PBE predicts that Sn3STe2 (I4/mmm) has a ΔHf of -0.27 eV/atom.